Calculations on HfSnO₄ in P2₁/c, #14 with LAK (remark: doubtful: it includes the strain energy of another functional's geometry) yield a ΔEf of -2.96 eV/atom.
Calculations on TaSbO₅ in Pm, #6 with AM05 (remark: doubtful: it includes the strain energy of another functional's geometry) yield a ΔEf of -1.96 eV/atom.